A sheet of SnSb2S2Te2 was studied in PET-OMAD-S (machine-learned potential), where its lowest optical phonon at the zone centre (negative if imaginary) equals 24.60 cm⁻¹. Within DFT-PBE, MgLu2O4 (space group I4/mmm) (remark: doubtful) is found to have a lowest optical phonon at the zone centre (negative if imaginary) of -171.8 cm⁻¹.